DFT results

When BiNaSeTe (R3m) is calculated with vdW-DF-C09, the volume per atom is 29 Å3/atom. When Rb2HOBr (P21/m) (+1% uniaxial strain along [001]) is calculated with PBEsol, the volume per atom is 26 Å3/atom. When Cu<sub>4</sub>TaTi (Immm) is calculated with r2SCAN+D3(BJ)-ATM, the volume per atom is 13 Å3/atom. We ran BLYP on Ag3AsSe4 (P-43m) (-0.8% biaxial strain in the (111) plane) and found that its volume per atom is 30 Å3/atom. When Ta<sub>2</sub>W (P4/nmm) is calculated with HSE06, the volume per atom is 17 Å3/atom. When Sc<sub>2</sub>CH<sub>2</sub> (P-3m1) (+0.5% isotropic strain within the (0001) plane) is calculated with rMS-RPBEl, the volume per atom is 11 Å3/atom. We ran PBEsol on GeINaO<sub>6</sub> (P312) (-3% isotropic strain within the (0001) plane) and found that its volume per atom is 12 Å3/atom. When Ga<sub>2</sub>NbNi<sub>2</sub>Ta (P-4m2) is calculated with PBEsol, the volume per atom is 15 Å3/atom. We ran PBEsol on As<sub>2</sub>W (C2/m) (-0.5% isotropic strain within the (001) plane) and found that its volume per atom is 17 Å3/atom. When AlNbTi (P6<sub>3</sub>/mmc) is calculated with OFR2, the volume per atom is 16 Å3/atom. We ran PET-OMAD-S (machine-learned potential) on Mg<sub>2</sub>Si<sub>2</sub>Y (P4/mmm) (+1.6% isotropic strain within the (001) plane) and found that its volume per atom is 20 Å3/atom. We ran WC on MgSe<sub>2</sub>Zn (P3m1) (-3% strain applied along the [0001] axis) and found that its volume per atom is 25 Å3/atom. We ran r2SCAN on Al<sub>5</sub>As<sub>5</sub>InP (Pmm2) (2 GPa) and found that its volume per atom is 23 Å3/atom. When Cs<sub>2</sub>F<sub>5</sub>Mo (P4/mmm) (+0.75% isotropic strain within the (001) plane) is calculated with PBEsol (remark: not the ground state), the volume per atom is 23 Å3/atom. We ran AM05 on AlMnSn (P4<sub>2</sub>/mmc) and found that its volume per atom is 18 Å3/atom. When BiAs2PS6 (Pm) is calculated with PET-MAD-S 1.6+D3(BJ) (machine-learned potential), the volume per atom is 22 Å3/atom.